Sr4AuGa [P4/mmm] | PBEsol | near-Fermi-level density of states (DOS, window half-width ≈ 0.2 eV) 0.913 states/eV per atom | G_VRH 13.14 GPa | modulus of elasticity (Hill average) 33.02 GPa | elastic stiffness constant C11 52.53 GPa | elastic stiffness constant C12 10.86 GPa | elastic stiffness constant C13 13.87 GPa
CuAuBa2 [R3m, no. 160], (11-20) surface plane, 11.4 Å film | PBEsol | near-Fermi-level density of states (DOS, window half-width ≈ 0.2 eV) 0.710 states/eV per atom
Al3Ag5 [C2/m, no. 12], (1 0 0) surface plane, 13.9 Å film | r2SCAN+SOC | near-Fermi-level density of states (DOS, window half-width ≈ 0.2 eV) 0.265 states/eV per atom
Cu2PdSc2 [P4/mbm, no. 127], (1 0 1) surface plane, 12.3 Å film | r2SCAN+rVV10 | near-Fermi-level density of states (DOS, window half-width ≈ 0.2 eV) 0.755 states/eV per atom
AuNiTaTi [P4mm, no. 99], (1 1 0) surface plane, 4.5 Å film | PBEsol | near-Fermi-level density of states (DOS, window half-width ≈ 0.2 eV) 1.142 states/eV per atom
AlAu2Ti [P4/mmm, no. 123], (1 1 0) surface plane, 4.3 Å film | PBEsol (remark: doubtful) | near-Fermi-level density of states (DOS, window half-width ≈ 0.2 eV) 0.693 states/eV per atom | spin polarization ratio near the Fermi energy -0.23 %
Cu4NiPt4, film, in (001) orientation,, about 7 Å thick (on the ordered crystal's own axes), with Li for the outermost Cu | r2SCAN | near-Fermi-level density of states (DOS, window half-width ≈ 0.2 eV) 0.824 states/eV per atom
Zn2Pd5Mg [I4/mmm, no. 139], (1 0 0) surface plane, 8.2 Å film | r2SCAN | near-Fermi-level density of states (DOS, window half-width ≈ 0.2 eV) 0.232 states/eV per atom
heazlewoodite-type nickel subselenide, (10-10) surface plane, 8.6 Å film | MS1 | near-Fermi-level density of states (DOS, window half-width ≈ 0.2 eV) 0.546 states/eV per atom
AuIrSr4 [P4/mmm, no. 123], (1 0 1) surface plane, 12.7 Å film | PBEsol | near-Fermi-level density of states (DOS, window half-width ≈ 0.2 eV) 0.454 states/eV per atom
AgMg2Sr [Cmcm, no. 63] | HSE06 | near-Fermi-level density of states (DOS, window half-width ≈ 0.2 eV) 0.453 states/eV per atom
LaCaSe2 [I4_1/amd, no. 141] | HISS | near-Fermi-level density of states (DOS, window half-width ≈ 0.2 eV) 0.327 states/eV per atom
La4Mg3Ge [P4/mmm, no. 123], (1 1 0) surface plane, 8.3 Å film | HSE06 | near-Fermi-level density of states (DOS, window half-width ≈ 0.2 eV) 0.755 states/eV per atom
Ti6Al2C [Fm-3m] | HSE06 | near-Fermi-level density of states (DOS, window half-width ≈ 0.2 eV) 0.775 states/eV per atom | spin polarization ratio near the Fermi energy -54.95 % | highest spin magnetic moment among all atomic sites 0.234 Bohr magnetons
Al2Ag2Sr [P4/nmm, no. 129] | HSE06 | near-Fermi-level density of states (DOS, window half-width ≈ 0.2 eV) 0.407 states/eV per atom
ScYTe [P4/nmm, no. 129], (1 0 0) surface plane, 6.3 Å film | r2SCAN | near-Fermi-level density of states (DOS, window half-width ≈ 0.2 eV) 1.091 states/eV per atom
Mo3IrPt2 [P2/m], (001) surface, 13.3 Å film | r2SCAN | near-Fermi-level density of states (DOS, window half-width ≈ 0.2 eV) 0.682 states/eV per atom
AlMoN2 [P3m1, no. 156], (11-20) surface plane, 7.5 Å film | r2SCAN | near-Fermi-level density of states (DOS, window half-width ≈ 0.2 eV) 0.153 states/eV per atom
TiZrAs [I4/mmm, no. 139] | HSE06 | near-Fermi-level density of states (DOS, window half-width ≈ 0.2 eV) 0.408 states/eV per atom
TaNb2W8 [C2/m], (001) surface, 6.9 Å film | HSE06 | near-Fermi-level density of states (DOS, window half-width ≈ 0.2 eV) 0.683 states/eV per atom
NiCa2 [Pnma, no. 62], (0 1 0) surface plane, 9.9 Å film | LDA | near-Fermi-level density of states (DOS, window half-width ≈ 0.2 eV) 0.880 states/eV per atom
Hf6CN2 [P-31m] | rev-vdW-DF2 | near-Fermi-level density of states (DOS, window half-width ≈ 0.2 eV) 0.856 states/eV per atom
InZnAuSc [F-43m, no. 216], (1 1 0) surface plane, 9.4 Å film | PBEsol | near-Fermi-level density of states (DOS, window half-width ≈ 0.2 eV) 0.488 states/eV per atom
divanadium trisulfide [R-3c, no. 167], (11-20) surface plane, 8.4 Å film | r2SCAN (remark: doubtful: the cells may be in different spin or electronic states, so their differences needn't come from the stated change) | near-Fermi-level density of states (DOS, window half-width ≈ 0.2 eV) 0.351 states/eV per atom